Calculated properties

According to HSE06, O 1s core electrons in O3 V1 Y1 (Pnma, no. 62) has an E$_B$ measured from E$_{VBM}$ of 528.32 eV.
At the r2SCAN level, Ba1 O6 Ru1 Te1 (P312, no. 149) shows an rms atomic displacement of barium per Cartesian direction at 298 K of 0.096 Å, an rms atomic displacement of ruthenium per Cartesian direction at 298 K of 0.071 Å, an rms atomic displacement of tellurium per Cartesian direction at 298 K of 0.071 Å and an rms atomic displacement of oxygen per Cartesian direction at 298 K of 0.096 Å.